First-principles data

[WC] (110)-oriented chalcopyrite Ga0.5Al0.5As surface (I-42d, #122), d_slab = 14.0 Å: E_vac − E_CBM = 4.35 eV
[DFT-PBEsol] silver aluminum gallium sulfide (Ag3Al2GaS6) (P31m, #157): theoretical energy gap = 1.30 eV